molybdenum nitride (Mo₂N) in I4₁/amd, freestanding (100) thin film (t = 0.21 nm), 1 atomic layer; r2SCAN (remark: this method missed its lab check on elements' work functions; magnetic here, unlike the bulk, perhaps spuriously); work function 4.70 eV
Br/Ru(10-10) with 8.7 Br atoms nm⁻² adsorbed on the originally clean surface, 0.92 nm² cell; rev-vdW-DF2//r2SCAN+rVV10 (remark: r2SCAN+rVV10 missed its lab check on level shifts; r2SCAN+rVV10's magnetism here may be an artefact); work function 4.59 eV; change in work function from the unmodified surface -0.43 eV
initially bare NbN(100), after replacing 1.3 N per nm² by O, 0.78 nm² cell; RPBE//r2SCAN+rVV10 (remark: a rebuilt layer, which a real surface needn't reach); work function 3.72 eV; change in work function from the unmodified surface 0.72 eV
intermetallic PtAl₂ in Fm-3m, freestanding (100) thin film (t = 3.15 nm), 21 atomic layers, both faces Al-terminated; RPBE on rescaled r2SCAN geometries (remark: this method missed its lab check on elements' work functions); work function 3.89 eV
atomic B adlayer on Ir(100), 1.19 nm² cell; rev-vdW-DF2 (remark: the surface itself rearranges; lies above a mixture of thinner and denser layers in rev-vdW-DF2); work function (13.4 per nm²) 5.22 eV; mean Bader charge per adsorbate (13.4 per nm²) 0.35 e
molybdenum phosphide (MoP) in P-6m2, freestanding (10-10) thin film (t = 1.12 nm), 8 atomic layers, unlike faces with the top one P-terminated, with 9.7 O atoms/nm² adsorbed in an ordered layer on the top face; RPBE on rescaled r2SCAN geometries (remark: this method missed its lab check on elements' work functions); work function (mean of the top and bottom faces) 5.33 eV
Al(CH₃)/Ni₂Al₃(10-11) adlayer system with Al termination, 1.21 nm² cell; rev-vdW-DF2; work function (9.1 per nm²) 4.34 eV; mean Bader charge per adsorbate (9.1 per nm²) -0.10 e; work function (9.9 per nm²) 4.25 eV; mean Bader charge per adsorbate (9.9 per nm²) -0.09 e; work function (10.8 per nm²) 4.24 eV
initially bare Si-Co-Si-trilayer-terminated CoSi₂(111) after adsorption of 16.4 S per nm², 1.10 nm² cell; RPBE//r2SCAN+rVV10 (remark: a rebuilt layer, which a real surface needn't reach); work function 5.14 eV; change in work function from the unmodified surface 0.09 eV
vanadium silicide (VSi₂) in P6₂22, freestanding (0001) thin film (t = 1.48 nm), 7 atomic layers; RPBE on rescaled r2SCAN geometries (remark: this method missed its lab check on elements' work functions); work function 3.98 eV
tantalum nitride (TaN) in Fm-3m, isolated [100] nanowire with a diameter of 0.99 nm, made, 32 atoms per repeat, as Ta16N16; PBEsol on rescaled r2SCAN geometries (remark: this method missed its lab check on elements' work functions); work function 3.32 eV
Ag in Fm-3m, freestanding (111) thin film (t = 0.71 nm), 3 atomic layers, with 6.9 F atoms/nm² adsorbed in an ordered layer on the top face; RPBE on rescaled r2SCAN geometries (remark: this method missed its lab check on elements' work functions); work function (mean of the top and bottom faces) 5.48 eV
initially bare Mo(211), after adsorbing 8.3 Br per nm², 0.97 nm² cell; RPBE//r2SCAN+rVV10 (remark: r2SCAN+rVV10 missed its lab check on level shifts; r2SCAN+rVV10's magnetism here may be an artefact); work function 4.50 eV; change in work function from the unmodified surface 0.57 eV